Computed values

PBEsol predicts that Sc4ZrRu5 (1 1 0) (space group P4/mmm) (4.5 Å thick layer) has an electronic density of states near the Fermi level (within about 0.2 eV) of 1.067 states/eV per atom. HSE06 predicts that a (10-10) slab of VMoSi (~12 Å thick, indexed on the ordered crystal's axes, outermost V replaced by Hf) has an electronic density of states near the Fermi level (within about 0.2 eV) of 0.317 states/eV per atom. HSE06 predicts that Hf2Nb3C2N3 (1 0 0) (space group C2/m) (9.2 Å thick layer) has an electronic density of states near the Fermi level (within about 0.2 eV) of 0.378 states/eV per atom. WC gives the (100) surface of ScZrSi (space group P4/nmm) (8.0 Å film) an electronic density of states near the Fermi level (within about 0.2 eV) of 0.972 states/eV per atom.